DFT results

compound; symmetry; theory; highest polar LO phonon frequency [1/cm]
tetragonal TiRb3F7; P4/mbm; r²SCAN; 658